First-principles data

Mo at the Σ7 (0001) twist grain boundary in hcp Ru, 1.33 nm² per solute atom by r2SCAN (remark: only its sign was checked against measurements) => ΔW_sep per solute atom (Rice-Wang), as-cleaved solute site, negative for embrittlement 0.04 eV, areal change in separation energy caused by the solute, with no solute rearrangement to other sites on the fracture surface 0.00 J/m2
monoclinic (P21/c) HfO2 with Be on 3.12% of the cation sites and compensating vacancies on 1.56% of the O sites, clamped to the polar phase's (111) plane at 0% biaxial strain, in its own lowest orientation, one quasi-random Hf31BeO63 cell by PBEsol (remark: not checked against measurements; the monoclinic phase is strongly distorted) => mean strain-clamped static permittivity, electronic plus ionic 24.0, clamped static ε⊥, with the long axis at approx. 55° and the twofold axis at approx. 55° to the film normal and the normal within its acute angle 20.5, one third of the trace of the optical dielectric tensor 4.85, lowest principal static κ at fixed strain 15.8, second-largest principal static permittivity at constant strain 22.7, largest principal static relative permittivity ε^S 33.4